First-principles data

When SnZr2S5Te (P1, No. 1) is calculated with HSE06+D3(BJ), the calculated band gap E_g is 0.9 eV.
When AgAuO2 (Pmmm) is calculated with PET-OMAD-S (machine-learned potential), the volume is 15 A^3/atom.
We ran PET-OMAD-S (machine-learned potential) on Cd2MgSeTe2 (P3m1) and found that its lowest zone-center optical phonon frequency (negative if imaginary) is 26.68 1/cm, its average κ_L at 300 K is 4.042 W/m-K, its κ_lat ⊥ c at 300 K is 4.439 W/m-K, its c-axis lattice thermal conductivity at 300 K is 3.249 W/m-K and its orientation-averaged phonon thermal conductivity at 300 K for isotopically pure material is 4.107 W/m-K.
We ran SevenNet-0 (machine-learned potential) on PdTiGe (P-62m, No. 189) ((0001) in-plane biaxial strain of +3.6%) and found that its strain energy per atom is 9.527 meV per atom and its average of the two in-plane principal stresses (tension taken as positive) is 2.389 GPa.
When Sc2CH2 (P-3m1, No. 164) (+1% biaxial strain parallel to (0001), zero out-of-plane strain) is calculated with rMS-RPBEl, the near-Fermi-level density of states (DOS, window half-width ≈ 0.2 eV) is 0.119 states/eV per atom, the strain energy per atom is 1.667 meV per atom and the average of the two in-plane principal stresses (tension taken as positive) is 2.880 GPa.
When Sr5Se4Te (Immm) is calculated with hybrid DFT (HSE06), the calculated band gap E_g is 2.8 eV.
We ran DFT (r2SCAN) on AcCsF4 (P4/mmm, No. 123) and found that its ΔH_f is -4.0 eV/atom.
When PdGeF6 (R-3m, No. 166) is calculated with hybrid DFT (HSE06), the m_e* is 1.24 m_e.
We ran hybrid DFT (HSE06) on KGaSnSeS3 (P1) and found that its calculated band gap E_g is 3.1 eV.
When AlCu2Mo3 (P4/mmm, No. 123) is calculated with PET-OMat-S (machine-learned potential) (remark: without LO-TO splitting), the top zone-centre optical mode is 346 1/cm.
When Ga2AlN2As (P3m1) (at 6 GPa) is calculated with DFT (r2SCAN), the lowest zone-center optical phonon frequency (negative if imaginary) is 43.22 1/cm.
When Sn3O4 (P21/c, No. 14) (+3.6% biaxial strain parallel to (100), zero out-of-plane strain) is calculated with rVV10, the strain energy per atom is 19.00 meV per atom and the average of the two in-plane principal stresses (tension taken as positive) is 4.509 GPa.